Simulation summary

Compound & Symmetry & Functional & Magnetic moment [μ_B/atom] \\
\hline
CaAgBiTe$_{3}$ & No. 156 & r2SCAN+rVV10 & 0.00 \\
Tl2SrTe2 & P-3m1 & rev-vdW-DF2 & 0.00 \\
ReRuOs & P21/m & r2SCAN & 0.00 \\
BaPt$_{2}$B$_{2}$ & No. 139 & LDA & 0.00 \\
MgAu$_{2}$O$_{4}$ & No. 88 & B3LYP & 0.00 \\
Ta$_{5}$As$_{4}$Se & No. 187 & PBEsol & 0.00 \\
MnCoRhSi & No. 216 & r2SCAN & 1.25 \\
ZrBeGe & P63/mmc & r2SCAN & 0.00 \\